First-principles data

transition-state theory on ωB97M-V//r2SCAN+rVV10 gives the reaction O-H* + HfCl4 → O-HfCl3* + HCl at a full inhibitor layer of tris(dimethylamino)(methyl)silane (bound by SiMe(NMe2)3 + H* → SiC5H15N2* + C2H7N; 1.4 per nm²), less one molecule per cell, on amorphous SiO₂ with 4.1 OH/nm² (1.45 nm² slab cell, gas phase at 10 Pa) (remark: not checked against measurements; one patch of a glass that a learned potential made; the slab has a lower form; with estimated vibrations) a common logarithm of the net per-site reaction rate in s⁻¹ at 150 °C, competition from other reactions ignored of 4.0, a common logarithm of the net per-site reaction rate in s⁻¹ at 250 °C, competition from other reactions ignored of 4.1 and a common logarithm of the net per-site reaction rate in s⁻¹ at 350 °C, competition from other reactions ignored of 4.1.